formula & system & functional & remark & activation barrier from the separately adsorbed reactants [eV] \\
\hline
reaction PhEt* + O* → cyclo[C(CHCH3)CHCHCHCHCH]* + OH* on Ru(0001) & PhEt: ethylbenzene & optB88-vdW//rev-vdW-DF2 & the same calculation in rev-vdW-DF2 missed its lab check; a lower path, on which other bonds change too, may exist & 1.41 \\
reaction Mo(C6H6)(CO)3* + O* → Mo(cyclo[CCHCHCHCHCH])(CO)3* + OH* on Mo(110) & - & r²SCAN+rVV10//rev-vdW-DF2 & the same calculation in rev-vdW-DF2 missed its lab check & 2.56 \\